DFT results

r²SCAN+rVV10 gives tetragonal In2SbP (I-42d, no. 122) a G of 28 GPa and an E-modulus of 71 GPa. r²SCAN predicts that cubic LaB12 (Fm-3m, no. 225) has a G of 108 GPa and an E-modulus of 264 GPa. r²SCAN+rVV10 gives DyNiAl2 (Cmcm) a G of 64 GPa and an E-modulus of 159 GPa. r²SCAN+rVV10 gives rhombohedral Ag3Rb11O5 (R3m, no. 160) a G of 11 GPa and an E-modulus of 28 GPa. r²SCAN predicts that tetragonal TiZr2GeO8 (I-42m, no. 121) has a G of 85 GPa and an E-modulus of 228 GPa. r²SCAN predicts that monoclinic Al3MgSiP5 (P2_1, no. 4) has a G of 45 GPa and an E-modulus of 114 GPa. r²SCAN+D4 gives beta-GaSe (P63/mmc) a G of 19 GPa and an E-modulus of 46 GPa. r²SCAN+rVV10 predicts that monoclinic InSb2S4Cl (C2/m, no. 12) has a G of 19 GPa and an E-modulus of 47 GPa. PBEsol predicts that cubic MoNb2Zr3O (Fd-3m, no. 227) has a G of 65 GPa and an E-modulus of 172 GPa. r²SCAN gives rhombohedral AlCoO3 (R-3, no. 148) a G of 158 GPa and an E-modulus of 396 GPa. PBEsol predicts that orthorhombic In2CsSbAs (Pmmn, no. 59) has a G of 10 GPa and an E-modulus of 25 GPa. r²SCAN+U predicts that triclinic Ni6K5O12 (P1, no. 1) has a G of 23 GPa and an E-modulus of 58 GPa. r²SCAN+rVV10 gives trigonal Mo11Zn5Li6N22 (P3m1, no. 156) a G of 95 GPa and an E-modulus of 247 GPa. r²SCAN gives Pd5Si3 (Amm2) a G of 49 GPa and an E-modulus of 132 GPa. r²SCAN gives cubic Hf6MgN8 (Fm-3m, no. 225) a G of 189 GPa and an E-modulus of 455 GPa. r²SCAN+rVV10 gives triclinic AlCd3CuTe5 (P1, no. 1) a G of 18 GPa and an E-modulus of 47 GPa.